DFT results

When PtNi5 (space group P4/mmm, #123) is calculated with r2SCAN+rVV10, the net magnetic moment is 0.66 μB per atom.

When Ta2Rh2In (space group I4/mmm, #139) is calculated with r2SCAN, the lattice constant a is 3.136 Å, the lattice constant c is 17.16 Å, the density is 13.43 g/cm³, the mean distance to the nearest neighbour is 2.717 Å and the shortest distance between two atoms is 2.669 Å.